Computed values

According to r2SCAN+rVV10, rubidium silver gold chloride (Rb₂AgAuCl₄) in Fmmm, no. 69 has a calculated band gap of 2.73 eV.